First-principles data

[r2SCAN meta-GGA] BaAuAl2 (space group Cmcm): quadrupole coupling size (Au) = 207 MHz, highest NQR line (Au) = 112 MHz
[r2SCAN+rVV10 with HSE06 band edges] lead telluride (100) (Fm-3m) covered by indium phosphate (011) (Cmcm) (remark: this method missed its lab check): conduction offset (film less substrate) = 1.17 eV
[r2SCAN+rVV10] C2/c LiTa3O8(110) on P43212 SiO2(001): work of separation = 1.95 J/m²
[r2SCAN shifted to the HSE06 gap] YAg7F12 (space group P-1): computed onset above band gap = 0.03 eV, onset of direct absorption at 10 per μm = 1.86 eV, direct absorption at 589 nm = 24 per μm, efficiency of an ideal solar cell 0.5 μm thick by direct absorption = 25.5 %
[r2SCAN with spin–orbit coupling] Co2NiInC (space group P4/mmm): orbital moments (spins along c, Co) = 0.042 μB
[r2SCAN meta-GGA] W2Fe3Pt4 (space group C2/m): field gradient's asymmetry (W) = 0.03
[r2SCAN meta-GGA] Sc3Pt2CuIn3 (space group P-62m): field gradient Vzz (Pt) = 34.5 ×10²¹ V/m², field gradient's asymmetry (Pt) = 0.00
[r2SCAN with spin–orbit coupling] Sc2Co3Al (space group R-3m): magnetic anisotropy constant = 0.12 MJ/m³, magnetic anisotropy energy = 0.022 meV per magnetic atom
[r2SCAN with HSE06 band edges] B2AsP (space group P-4m2), native B interstitial (remark: further charges may be stable): transition level above valence band (+1/0) = 0.70 eV, transition level below conduction band (+1/0) = 1.10 eV, transition level above valence band (0/-1) = 1.25 eV, transition level below conduction band (0/-1) = 0.56 eV
[r2SCAN shifted to the HSE06 gap] KC3O3 (space group Fddd): direct absorption at 589 nm = 63 per μm, efficiency of an ideal solar cell 0.5 μm thick by direct absorption = 19.6 %
[r2SCAN meta-GGA] Y4IrPd2 (space group R-3m): field gradient Vzz (Ir) = 3.21 ×10²¹ V/m², field gradient's asymmetry (Ir) = 0.00, quadrupole coupling size (Ir) = 63.4 MHz, highest NQR line (Ir) = 31.7 MHz
[r2SCAN with hybrid band edges] Ti0.8B0.2O1.9/gallium nitride gate stack (remark: a learned potential made the glass; this method failed a lab check: barrier for electrons): electron barrier = 0.942 eV
[r2SCAN meta-GGA] Ce2H4Se (space group R-3m): shear modulus = 48.0 GPa, Young's modulus = 118 GPa, Poisson ratio = 0.23, density = 5.87 g/cm³, hydrostatic bulk modulus = 71.7 GPa, universal anisotropy index = 0.37
[r2SCAN with spin–orbit coupling] Fe3PdAl4 (space group P2/m): magnetic anisotropy constant = 0.073 MJ/m³, magnetic anisotropy energy = 0.016 meV per magnetic atom
[r2SCAN meta-GGA] Ti4AuC2Bi (space group P-6m2): field gradient Vzz (Au) = -35.6 ×10²¹ V/m², field gradient's asymmetry (Au) = 0.00, quadrupole coupling size (Au) = 471 MHz, highest NQR line (Au) = 235 MHz, field gradient Vzz (C) = 0.07 ×10²¹ V/m²
[PBE0] alpha-Al2O3 (space group R-3c), Cl on O's site next to Hf on Al's site: transition level above valence band (+2/+1) = 6.41 eV
[r2SCAN meta-GGA] HfRhIrAl (space group I-4m2), 193Ir nuclear gamma resonance (NGR) spectrum: quadrupole splitting (Ir) = 1.09 mm/s, field gradient Vzz (Ir) = 7.04 ×10²¹ V/m², field gradient's asymmetry (Ir) = 0.00
[HSE06 with spin–orbit coupling] Ba2TiSnO6 (space group Fm-3m), n-type carriers: highest power factor over relaxation time (with a coefficient of at least 100 microvolt per K, 300 K) = 8.0 ×10¹⁰ W/(m K² s)
[r2SCAN meta-GGA] amorphous Zr67B19La14 (remark: a learned potential made the glass; the density missed its lab check): mean coordination by solid-angle shells = 11.700, mean bond length by solid-angle shells = 3.12 Å
[r2SCAN meta-GGA] La2Ni4AuSn3 (space group P-4m2): field gradient Vzz (Au) = 15.6 ×10²¹ V/m², field gradient's asymmetry (Au) = 0.00
[r2SCAN meta-GGA] SrIrSi (space group P213): quadrupole coupling size (Ir) = 511 MHz, highest NQR line (Ir) = 256 MHz
[HSE06 hybrid DFT] RbCu4F8 (space group C2/m): sizes of the largest moments within atomic spheres (Cu) = 0.69 μB
[r2SCAN meta-GGA] Y2RuAuGa4 (space group Amm2), 197Au nuclear gamma resonance (NGR) spectrum: quadrupole splitting (Au) = 2.11 mm/s, field gradient Vzz (Au) = 19.6 ×10²¹ V/m², field gradient's asymmetry (Au) = 0.30
[GW (G0W0 from r2SCAN)] Cu2InGaS4 (space group I-4): computed band gap = 1.61 eV